Compound; Space group; Functional; Electron effective mass m* [mₑ]
SrSc2S2Se2; Cccm, orthorhombic; r2SCAN; 0.88